Within r2SCAN meta-GGA, tetragonal Ag3La2Sr [P4/mmm] is found to have a high-energy cut-off of the phonon spectrum of 15 meV. Hf2Al [I4/mcm] was studied in r2SCAN meta-GGA, where its high-energy cut-off of the phonon spectrum equals 52 meV. YCuIn [P-62m] was studied in r2SCAN meta-GGA, where its high-energy cut-off of the phonon spectrum equals 24 meV. Within r2SCAN meta-GGA, hexagonal Al6CoGe2 [P-62m] is found to have a high-energy cut-off of the phonon spectrum of 46 meV. Within r2SCAN meta-GGA, tetragonal Al8CaCu4 [I4/mmm] is found to have a high-energy cut-off of the phonon spectrum of 47 meV. Within r2SCAN meta-GGA, CaRu2P2 [I4/mmm] is found to have a high-energy cut-off of the phonon spectrum of 52 meV. trigonal InSbSn [P3m1] was studied in r2SCAN meta-GGA, where its high-energy cut-off of the phonon spectrum equals 17 meV. Within r2SCAN meta-GGA, tetragonal Al8Cu4Tb [I4/mmm] is found to have a high-energy cut-off of the phonon spectrum of 48 meV. hexagonal Bi2PZr6 [P-62m] was studied in PBEsol + spin-orbit coupling, where its high-energy cut-off of the phonon spectrum equals 52 meV. Within r2SCAN meta-GGA, C2GaTi3 MAX phase is found to have a high-energy cut-off of the phonon spectrum of 88 meV. Ca3Pd7Zn2 [R-3m] was studied in r2SCAN meta-GGA, where its high-energy cut-off of the phonon spectrum equals 34 meV. tetragonal Co2Si2Tb [I4/mmm] was studied in r2SCAN meta-GGA, where its high-energy cut-off of the phonon spectrum equals 50 meV. Holes in TeO3 [R-3c] was studied in PBEsol on HSE06 bands (remark: At their thermal speed the carriers would travel less than 0.5 nm between collisions, so transport in bands, which the calculation assumes, doesn't hold), where its high-energy cut-off of the phonon spectrum equals 111 meV. Within r2SCAN meta-GGA, rhombohedral Hf2IrV3 [R-3m] is found to have a high-energy cut-off of the phonon spectrum of 44 meV. tetragonal B2CRh2Th [I4/mmm] was studied in r2SCAN meta-GGA, where its high-energy cut-off of the phonon spectrum equals 150 meV. VWMo6 [P4/mmm] was studied in PBEsol + spin-orbit coupling, where its high-energy cut-off of the phonon spectrum equals 36 meV. Within r2SCAN meta-GGA, hexagonal InNbS2 [P-6m2] is found to have a high-energy cut-off of the phonon spectrum of 53 meV. Within r2SCAN meta-GGA, cubic Mo3NPd2 [P4132] is found to have a high-energy cut-off of the phonon spectrum of 68 meV. Within PBEsol + spin-orbit coupling, ullmannite-type NiSbSe is found to have a high-energy cut-off of the phonon spectrum of 28 meV. Within PBEsol + spin-orbit coupling, orthorhombic BaSn [Cmcm] is found to have a high-energy cut-off of the phonon spectrum of 18 meV. LaYZn2Ge2 [P63/mmc] was studied in r2SCAN meta-GGA, where its high-energy cut-off of the phonon spectrum equals 29 meV. Within r2SCAN meta-GGA, Sc3GeN [Cmcm] is found to have a high-energy cut-off of the phonon spectrum of 61 meV. Within r2SCAN meta-GGA, rock-salt BiSc [Fm-3m] is found to have a high-energy cut-off of the phonon spectrum of 28 meV. Within r2SCAN meta-GGA, tetragonal Al4CoSc2Si2 [I4/mmm] is found to have a high-energy cut-off of the phonon spectrum of 53 meV.